DFT results

PBE predicts that In substituting for Sn (site 2 of 2) in ordered Mg0.5Zn0.5SnO3 (R3) (substituted fraction x = 1/8) has a total magnetization of the cell of 1 Bohr magnetons and a maximum local spin moment of 0.086 Bohr magnetons. r²SCAN gives Li6SbAs (Amm2) a hole conductivity effective mass (directional harmonic mean) of 0.482 m_e. PBE predicts that TiMo (P2_1/m) has a cell length a of 2.801 angstrom, a lattice constant b of 4.529 angstrom, a c-axis lattice parameter of 5.181 angstrom, a crystallographic density Dx of 7.438 g/cm^3, a mean distance to the closest neighbouring atom of 2.665 angstrom and a β angle of the conventional unit cell of 102.3 deg. r²SCAN gives a neutral Si-on-C antisite (site 4 of 5) in Hf2Si3C5 (P3m1) (30-atom cell, from the pure elements) a defect formation energy of 2.02 eV. PBE+D3(BJ) gives a sheet of WSSe (R3m) (number of layers: 2) a cleaving energy of 0.63 J/m². PBE gives HfSnSiGeO8 (Cmm2) an atomic volume of 10.8 Å³/atom. PBEsol predicts that ordered Zr0.5Ti0.5(10-10) (P-3m1) (slab thickness = 5.3 Å) has a mean distance to the closest neighbouring atom of 2.713 angstrom, an extent of the slab's atomic coordinates along the surface normal of 2.961 angstrom and a min. internuclear distance of 2.623 angstrom. r²SCAN predicts that the (10-10) surface of Mg5Au (R32) (7.7 Å film) has an E_vac − EF of 3.67 eV. r²SCAN predicts that ordered In0.4Ga0.2Al0.4As(11-20) (R3m) (slab thickness = 8.3 Å) has a valence band maximum below the vacuum level of 5.37 eV. AM05+U gives Na2ZnGeO4 (C2/m) an effective mass of electrons of 0.31 m_e. PBE gives a neutral Zr vacancy defect in rutile-type zirconium oxide (supercell of 24 atoms) a mean radial displacement of the defect's first coordination shell (positive outward) of 0.235 angstrom and a maximum host-atom displacement Δr_max of 0.553 angstrom. r²SCAN predicts that LaAu(010) (Cmcm) (slab thickness = 5.7 Å) has a surface energy of 0.77 J/m². PBE gives a neutral Ga vacancy defect in Mg3GaAlO6 (R3m) (supercell of 44 atoms) a computed largest energy gap near the Fermi level of 2.818 eV and a computed highest occupied to lowest unoccupied eigenvalue gap of 0.000 eV. SevenNet-l3i5 (machine-learned potential) gives Ge substituting for Sb (next to 2 Ga and 2 In) in ordered In0.25Ga0.5Al0.25Sb (Pmm2) (substituted fraction x = 1/16) a substitutional energy of 0.21 eV. PBE gives a neutral Mg vacancy defect (7-fold site) in RbMg4ScAs4 (P2/m) (supercell of 30 atoms) a computed largest energy gap near the Fermi level of 0.458 eV and a computed highest occupied to lowest unoccupied eigenvalue gap of 0.000 eV. PBEsol predicts that S substituting for P in Al2NP (R3m) (substituted fraction x = 1/7) (remark: doubtful) has a substitutional energy of -1.10 eV. r²SCAN predicts that B2PN (P-4m2) has a computed largest energy gap near the Fermi level of 0.702 eV and a computed highest occupied to lowest unoccupied eigenvalue gap of 0.702 eV. GFN1-xTB (tight binding) gives Ga substituting for Ge (site 4 of 4) in Ge4SiC (P3m1) (1 in 16) a near-Fermi-level density of states (DOS, window half-width ≈ 0.4 eV) of 0.190 states/eV per atom. HSE06@PBE gives BeCdSn2P4(100) (I-4) (slab thickness = 8.5 Å) a computed energy band gap of 1.42 eV. r2SCAN+D3(BJ) predicts that a sheet of ordered PtS0.5Se1.5 (P2/m) (number of layers: 2) has a mean distance to the closest neighbouring atom of 2.456 angstrom, a thickness between the outermost atoms of 8.248 angstrom and a mean interlayer d-spacing of 5.396 angstrom. PBE gives a (111) film of SrF2 (strontium difluoride) (ca. 10 Å thick, outermost fluorine exchanged for chlorine) a valence band maximum below the vacuum level of 8.59 eV. PET-OMAD-S (machine-learned potential) gives Pb substituting for Sn in Au2AgSn (P-6m2) (substituted fraction x = 1/8) a substitutional energy of 0.31 eV. r²SCAN gives ordered LaNiGa1.5Al0.5(100) (Cmmm) (slab thickness = 10.6 Å) an E_vac − EF of 3.90 eV. LDA gives a neutral O vacancy defect (site 3 of 4) in ordered Sn0.25Ge0.5Si0.25O2 (P2) (24-atom simulation cell, with respect to the elemental phases) a defect formation energy of 3.99 eV.